Computed values

r²SCAN+rVV10 predicts that the reaction InCH3(g) → InCH3* (adsorption of a growth species) on clean GaAs(001)-c(4×4)α (1.28 nm² cell) (remark: not checked against measurements; a bond of the slab itself opens) has an adsorption energy (negative if bound) of -2.04 eV.
rev-vdW-DF2 on r²SCAN+rVV10 geometries gives one Kr atom on free-standing monolayer h-BN with a triangular 16-atom hole (ten B and six N) whose 12 rim atoms are replaced by O (the relaxed defect's two sides differ, and one is called the upper) (remark: r2SCAN+rVV10 missed its lab check on the few such cases measured) an adsorption energy (in its physisorption well on the upper side, negative if bound) of -0.100 eV.